Calculated properties

Within the study of doping limits (r2SCAN+rVV10, against HSE06's band edges), CdZnSn2N4 (I-4) is found to have a p-type Fermi level limit above E_v of 1.46 eV and a depth of the n-type pinning level below the bottom of the conduction band of -1.75 eV.
Within the study of doping limits (r2SCAN+rVV10, against HSE06's band edges), KGaSb4Si2Se12 (P-42c) is found to have a p-type Fermi level limit above E_v of 1.11 eV, a depth of the n-type pinning level below the bottom of the conduction band of 0.84 eV and a lower of the two doping limits, each measured into the gap from its band edge of 0.84 eV.
Li4CdGe2Te3S4 (C2) was studied in the study of doping limits (r2SCAN+rVV10, against HSE06's band edges), where its p-type Fermi level limit above E_v equals 0.89 eV, its depth of the n-type pinning level below the bottom of the conduction band equals 1.14 eV and its lower of the two doping limits, each measured into the gap from its band edge equals 0.89 eV.
tetradymite-type Bi2TeSe2 was studied in the study of doping limits (r2SCAN+rVV10, against HSE06's band edges), where its p-type Fermi level limit above E_v equals 0.16 eV and its depth of the n-type pinning level below the bottom of the conduction band equals 0.12 eV.
Within the study of doping limits (r2SCAN+rVV10, against HSE06's band edges), tin(IV) selenide (SnSe2) (Pnma) is found to have a p-type Fermi level limit above E_v of 0.35 eV and a depth of the n-type pinning level below the bottom of the conduction band of -0.70 eV.
Ca3AsN (Pnma) was studied in the study of doping limits (r2SCAN+rVV10, against HSE06's band edges), where its p-type Fermi level limit above E_v equals -0.24 eV and its depth of the n-type pinning level below the bottom of the conduction band equals -0.59 eV.
InSi4S (R-3m) was studied in the study of doping limits (r2SCAN+rVV10, against HSE06's band edges), where its p-type Fermi level limit above E_v equals -0.08 eV and its depth of the n-type pinning level below the bottom of the conduction band equals -0.60 eV.
Hf2(CN2)N2 (P-3m1) was studied in the study of doping limits (r2SCAN, against HSE06's band edges), where its p-type Fermi level limit above E_v equals 0.69 eV and its depth of the n-type pinning level below the bottom of the conduction band equals 0.57 eV.
BaLu2Se4 (Pnma) was studied in the study of doping limits (r2SCAN+rVV10, against HSE06's band edges), where its p-type Fermi level limit above E_v equals -0.68 eV and its depth of the n-type pinning level below the bottom of the conduction band equals -1.10 eV.
lithium bismuthate (LiBiO3) (R-3) was studied in the study of doping limits (r2SCAN, against HSE06's band edges), where its p-type Fermi level limit above E_v equals 2.09 eV and its depth of the n-type pinning level below the bottom of the conduction band equals -0.73 eV.
pyrochlore lanthanum stannate was studied in the study of doping limits (r2SCAN, against HSE06's band edges), where its p-type Fermi level limit above E_v equals 0.99 eV.
Within the study of doping limits (r2SCAN+rVV10, against HSE06's band edges), HgCdAs4 (Pc) is found to have a p-type Fermi level limit above E_v of -0.13 eV.